cubic cesium hydride (100)/orthorhombic BaAu2P4(001) interface; r²SCAN+rVV10; separation work: 0.716 J/m^2; minimum interfacial distance: 1.45 Å; dipole potential step across the interface: -2.49 eV
fcc copper(111)/orthorhombic germanium selenide (100) interface; r²SCAN+rVV10; minimum interfacial distance: 2.44 Å; dipole potential step across the interface: 0.500 eV
body-centered cubic molybdenum(100)/scheelite hafnium germanate (001) interface; r²SCAN+rVV10 (remark: this method failed a lab check: work of separation); separation work: 2.51 J/m^2
cubic potassium oxide (110) on top of cubic sodium sulfide (110), fit 3; r²SCAN+rVV10 with HSE06 band edges; valence band step from Na2S to K2O: 0.0983 eV; conduction band step from Na2S to K2O: -0.272 eV
Y on amorphous Al2O3; r²SCAN with HSE06 band edges (remark: a learned potential made the glass; doubtful); φBp: 4.89 eV
junction between In0.125Al0.5Ga0.375Sb and indium arsenide, pseudomorphic on InAs(001); HSE06 + spin-orbit coupling; conduction band step from In0.125Al0.5Ga0.375Sb to InAs: -1.32 eV; valence band step from InAs to In0.125Al0.5Ga0.375Sb: 0.492 eV; calculated Eg(In0.125Al0.5Ga0.375Sb): 1.13 eV; calculated Eg(InAs): 0.300 eV
orthorhombic Ag2BaSnSe4(001) on top of tetragonal copper gallium diselenide (101); r²SCAN+rVV10 with HSE06 band edges; valence band step from CuGaSe2 to Ag2BaSnSe4: 0.553 eV; conduction band step from CuGaSe2 to Ag2BaSnSe4: 0.0618 eV
hexagonal ruthenium(10-10)/D0a Cu3Al(100) interface, fit 3; r²SCAN+rVV10; separation work: 4.42 J/m^2; minimum interfacial distance: 2.52 Å; ΔΦ (Ru relative to Cu3Al): 0.0561 eV